{"formula": "Ba2HgSi", "sg": "Fm-3m", "xc": "r2SCAN", "density [g/cm³]": 6.14, "energy above competing phases [meV/atom]": 70, "cohesive energy [eV/atom]": 2.79}
{"formula": "TlMg2TaO6", "sg": "R3, No. 146", "xc": "r2SCAN", "density [g/cm³]": 7.62, "energy above competing phases [meV/atom]": 41, "cohesive energy [eV/atom]": 5.53}
{"formula": "CsTaO3 (cesium tantalate)", "sg": "R3m, No. 160", "xc": "r2SCAN", "density [g/cm³]": 8.15, "cohesive energy [eV/atom]": 6.08}
{"formula": "BiTeI (bismuth telluroiodide)", "sg": "P3m1, No. 156", "measured": "density = 6.91 g/cm³", "xc": "rev-vdW-DF2", "density [g/cm³]": 6.70}
{"formula": "Cs2MgSiO4", "sg": "I-4, No. 82", "xc": "r2SCAN", "density [g/cm³]": 4.58, "energy above competing phases [meV/atom]": -26, "cohesive energy [eV/atom]": 5.02}
{"formula": "Ac2Al2I", "sg": "R-3m, No. 166", "xc": "r2SCAN+rVV10", "density [g/cm³]": 6.58, "energy above competing phases [meV/atom]": -45, "cohesive energy [eV/atom]": 4.20, "states at Fermi level [per eV per atom]": 0.33}
{"formula": "4H-lead iodide", "measured": "PbI2 (2H, P-3m1): density = 6.16 g/cm³", "xc": "optB86b-vdW", "density [g/cm³]": 6.04}
{"formula": "WSbAsO6", "sg": "Pc, No. 7", "xc": "r2SCAN", "density [g/cm³]": 6.21, "energy above competing phases [meV/atom]": 21, "cohesive energy [eV/atom]": 5.14}
{"formula": "ZrGeO4 (zirconium germanate)", "sg": "I41md, No. 109", "xc": "r2SCAN", "density [g/cm³]": 5.67, "energy above competing phases [meV/atom]": 157, "cohesive energy [eV/atom]": 6.13}
{"formula": "HgBeGeSe4", "sg": "I-4", "xc": "r2SCAN+rVV10", "density [g/cm³]": 5.97, "energy above competing phases [meV/atom]": 21, "cohesive energy [eV/atom]": 3.24}
{"formula": "RbGeH3", "sg": "R3m", "xc": "r2SCAN+rVV10", "density [g/cm³]": 2.65, "cohesive energy [eV/atom]": 2.55}
{"formula": "SmCuZnAs2", "sg": "P3m1", "xc": "r2SCAN", "density [g/cm³]": 7.12, "energy above competing phases [meV/atom]": -2}
{"formula": "RbPN2", "sg": "I-42d, No. 122", "xc": "r2SCAN", "density [g/cm³]": 4.58, "energy above competing phases [meV/atom]": 27, "cohesive energy [eV/atom]": 4.06}
{"formula": "Th2Te4O11Cl2", "sg": "P-1, No. 2", "xc": "r2SCAN+rVV10", "density [g/cm³]": 5.74, "energy above competing phases [meV/atom]": -9, "cohesive energy [eV/atom]": 5.08}
{"formula": "NaSr2Ni3N3", "sg": "Pmmm", "xc": "r2SCAN+rVV10", "density [g/cm³]": 4.77, "energy above competing phases [meV/atom]": 34, "cohesive energy [eV/atom]": 4.26, "states at Fermi level [per eV per atom]": 0.37}
{"formula": "rock-salt barium oxide", "measured": "density = 6.001 g/cm³ (rock salt, 296 K, X-ray density), cohesive energy = 5.09 eV per atom", "xc": "r2SCAN+rVV10", "density [g/cm³]": 6.06, "energy above competing phases [meV/atom]": -513, "cohesive energy [eV/atom]": 5.37}